Computed values

LDA predicts that Pb$_2$Si$_2$CGe$_3$ (space group No. 35) has a density of states within about 0.2 eV of the Fermi level of 0.380 states/eV per atom.